Simulation summary

Within MS2, CaScNi₂Al₄ [Amm2, no. 38] (remark: doubtful: it includes the strain energy of another functional's geometry) is found to have a formation energy of -0.50 eV per atom.

Within hybrid DFT (HSE06), Sr₂Y₂AgAuSe₂Te₄ [Amm2, no. 38] is found to have a density of 6.383 g/cm³, a mean distance to the nearest neighbour of 2.825 Å, a lattice constant a of 10.86 Å, a lattice constant b of 4.367 Å, a lattice constant c of 14.55 Å and a mean distance from Au to its 4 nearest neighbours of 2.710 Å.

Within revM06, PbMg₄Se₅ [Imm2, no. 44] (on the lattice of PbCd4Se5) is found to have a calculated band gap of 3.65 eV.

Within DFT (r2SCAN), ordered AlP₀.₂As₀.₈ [R3m, no. 160] is found to have a density of 3.452 g/cm³, a mean distance to the nearest neighbour of 2.430 Å, a lattice constant a of 3.987 Å and a mean distance from the Al site to its 4 nearest neighbours of 2.441 Å.